Computed values

With r²SCAN+rVV10 with HSE06 band edges, we obtain for a Fe(110) contact to AlGaAs<sub>2</sub>(112) [zincblende (110)], lattice match 2 (remark: this method failed a lab check: a barrier's change between two metals on one substrate) an electron injection barrier of 0.743 eV and a hole injection barrier of 1.01 eV.